Computed values

| Formula | Space group | Case | Method | Remark | Result |
|---|---|---|---|---|---|
| SrBi2O4 | C2/m | Cd substituting for Bi (site 1 of 2), 1 in 8 | DD-RSH-CAM | - | calculated HOMO-LUMO gap 3.180 eV; cell spin magnetic moment 1 Bohr magnetons; max. atomic spin moment ms 0.795 Bohr magnetons |
| Pt5S3Se6Te | P3m1 | neutral Li at an interstitial site (Li_{i}), 45-atom supercell | SOGGA11 | - | density of electronic states g(E) within roughly 0.4 eV on either side of the Fermi level 0.315 states/eV per atom |
| Fe2CoGa | P4/mmm | - | PBEsol+DMFT | - | highest long-lived on-site d-electron moment in the paramagnetic (PM) phase 1.839 Bohr magnetons; largest instantaneous d-shell magnetic moment 2.340 Bohr magnetons |
| RhPdCuIn | F-43m | Zn substituting for In, 25% Zn | r2SCAN meta-GGA | doubtful | density of electronic states g(E) within roughly 0.4 eV on either side of the Fermi level 0.496 states/eV per atom |
| MgSnO3 | R3c | (11-20) surface, 10.5 Å film | r2SCAN meta-GGA | - | surface energy σ 1.80 J m⁻² |
| SrCuCo2F8 | Cmmm | (010) surface, 3.6 Å film | DFT (PBEsol) | - | magnetic moment per atom 0.58 μB/atom |
| BaGaGeH | P3m1 | - | HISS+SOC | - | calculated min. direct gap 1.009 eV |
| Sr3Au2Sn2 | C2/m | (001) surface, 22.7 Å film | r2SCAN meta-GGA | - | density of electronic states g(E) within roughly 0.2 eV on either side of the Fermi level 0.653 states/eV per atom |